Formula, System, Method, Remark, Binding energy E_b of the zinc 2p3/2 level with respect to the vacuum level of the surface without adsorbates (calibrated to one measured line) [eV]
clean amorphous InGaZnO₄, "surface Zn atom (bonded to H and 3 O; 0.9 Å below the adsorbate-free surface's top heavy atom) beside intact adsorbed SiHCl3, adsorbed at an areal density of 0.86/nm²", PBEsol ΔSCF on r2SCAN+rVV10 geometries, "its lab check passed, but had no case like this; one small patch, and a learned potential made the glass; partly dissociated, with a bond stretched by over 18%; its calibration, in a metal, may not carry over; at best metastable, as a reacted form is lower", 1028.28